tetragonal Zr3HfS8 (I-42m, No. 121); r2SCAN; electron effective mass 0.33 m_0